Computed values

With r2SCAN meta-GGA, we obtain for interstitially dissolved H at the (110) twin boundary in NiSi of MnP type (solute coverage of one atom per 0.68 nm²) (remark: not checked against measurements) a lowest segregation energy relative to an interstitial site in bulk NiSi (negative = favored) of -0.06 eV.